First-principles data

At the DFT-PBEsol level, a neutral lead-on-silicon antisite defect (Pb_Si) (site 1 of 2) in PbSiC2 (P3m1) (32 atoms per supercell) shows a mean outward displacement of first-shell atoms from the defect site of 0.237 Å and a largest displacement magnitude among host-lattice atoms of 0.302 Å.
According to DFT-PBEsol, a neutral silicon monovacancy (V_Si) in alpha-Ti3C2Si (48 atoms per supercell) has a mean outward displacement of first-shell atoms from the defect site of -0.003 Å and a largest displacement magnitude among host-lattice atoms of 0.149 Å.
At the DFT-PBEsol level, a neutral hafnium-on-titanium antisite defect (Hf_Ti) in Hf2TiN3 (P-3m1) (24 atoms per supercell) shows a mean outward displacement of first-shell atoms from the defect site of 0.030 Å and a largest displacement magnitude among host-lattice atoms of 0.032 Å.
According to PBE+D3(BJ), a neutral molybdenum-on-tungsten antisite defect (Mo_W) in WMoS3Te (P3m1) (24 atoms per supercell) has a mean outward displacement of first-shell atoms from the defect site of -0.004 Å and a largest displacement magnitude among host-lattice atoms of 0.010 Å.
At the DFT-PBEsol level, a neutral bismuth monovacancy (V_Bi) in Bi2Al4O9 (Pbam) (30 atoms per supercell) shows a mean outward displacement of first-shell atoms from the defect site of 0.240 Å and a largest displacement magnitude among host-lattice atoms of 0.589 Å.
According to DFT-PBEsol, a neutral magnesium monovacancy (V_Mg) (site 1 of 3) in Mg3PAs (Pmm2) (30 atoms per supercell) has a mean outward displacement of first-shell atoms from the defect site of 0.122 Å and a largest displacement magnitude among host-lattice atoms of 0.274 Å.
According to DFT-PBEsol, a neutral silicon monovacancy (V_Si) in CsCl-type RuSi (Pm-3m) (32 atoms per supercell) has a mean outward displacement of first-shell atoms from the defect site of 0.051 Å and a largest displacement magnitude among host-lattice atoms of 0.083 Å.
At the DFT-PBEsol level, a neutral Ga-on-Ni antisite in Mg2Ni3Ga (R-3m) (24-atom cell) shows a mean outward displacement of first-shell atoms from the defect site of 0.038 Å and a largest displacement magnitude among host-lattice atoms of 0.093 Å.
According to DFT-PBE, a neutral scandium monovacancy (V_Sc) in ScAlN2 (P3m1) (36 atoms per supercell) has a mean outward displacement of first-shell atoms from the defect site of 0.042 Å and a largest displacement magnitude among host-lattice atoms of 0.248 Å.
At the DFT-r2SCAN level, a neutral tantalum-on-niobium antisite defect (Ta_Nb) (next to 2 As and 4 P) in TaNb3AsP3 (Pmm2) (32 atoms per supercell) shows a mean outward displacement of first-shell atoms from the defect site of -0.004 Å and a largest displacement magnitude among host-lattice atoms of 0.005 Å.
At the DFT-PBE level, a neutral In vacancy (site 1 of 4) in In4GaP4As (Cm) (30-atom cell) shows a mean outward displacement of first-shell atoms from the defect site of -0.283 Å and a largest displacement magnitude among host-lattice atoms of 0.444 Å.
According to DFT-PBEsol, a neutral P vacancy in zinc-blende InP (F-43m) (32-atom cell) has a mean outward displacement of first-shell atoms from the defect site of -0.251 Å and a largest displacement magnitude among host-lattice atoms of 0.251 Å.